DFT results

ZrNb3Ru (R3m) by PET-OMAD-S (machine-learned potential) -> average volume per atom 17.2 Å³ per atom
Ge4Se5O3 (P1) by vdW-DF-cx -> electron band mass 0.44 m_e